DFT results

Formula; Space group; System; Theory; Remark; net spin magnetisation per cell [μB]; Maximum site-projected spin moment [μB]
orthorhombic AgAuK2O4; Amm2; neutral Au vacancy, periodic cell with 32 atoms; WC; -; 2.974; 0.600
rhombohedral FeLa2LiO6; R-3; Sc substituting for La, site fraction 1/8; optB88-vdW+U; not the ground state; 12; 2.822
orthorhombic ordered TiCl1.5I1.5; Amm2; Ru substituting for Ti, site fraction 1/8; LDA; doubtful; 0.474; 0.103
tetragonal TaCu2LiSe4; P-42m; W substituting for Ta, site fraction 1/4; PBEsol; -; 0.999; 0.499
Cs2NaErCl6; Fm-3m; Sc substituting for Er, 1 in 4; PBEsol+U; -; 9.032; 2.939
rhombohedral VMoTa3Se10; R3m; neutral Se vacancy (site 2 of 10), periodic cell with 45 atoms; HSEsol; -; 6.199; 1.859
Ca3Al3Si2SbO14; P321; N substituting for O (next to 1 Al and 1 Si), 1 in 42; PBEsol; doubtful: the cell isn't fully relaxed; 1; 0.542
tetragonal WV2HfO10; P4; Ti substituting for vanadium, site fraction 1/4; vdW-DF-C09; doubtful: the run may have ended in a false, metastable or unconverged electronic or spin state; 0.180; 0.049
InGa5AlAs7; R3m; neutral As vacancy (site 4 of 7), 42-atom cell; AM05; doubtful; 0.111; 0.016
KNa2SbCl6; R3; neutral Cl vacancy (4-fold site), 30-atom cell; LDA; -; 1; 0.703
trigonal Nb4Ba5O15; P-3m1; Li substituting for Nb (3-fold site), site fraction 1/4; EV93; -; 2.014; 0.552
shcherbinaite (vanadium(V) oxide); -; Cu substituting for vanadium, site fraction 1/8; r2SCAN; -; 1.999; 1.184
ilmenite-type zinc metatitanate; -; Si substituting for Zn, site fraction 1/8; r2SCAN; -; 2; 0.322
tetragonal CsO4Br; I41/amd; neutral Br vacancy, periodic cell with 24 atoms; SCAN; doubtful: the run may have ended in a false, metastable or unconverged electronic or spin state; 3; 0.628
trigonal Sn2Ge9Si; P3m1; Ga substituting for Ge (site 7 of 9), site fraction 1/36; PBEsol; doubtful; 0.408; 0.018
Sr2RuFeO6; C2/m; neutral Fe vacancy, 40-atom cell; GAM; -; 23.92; 3.930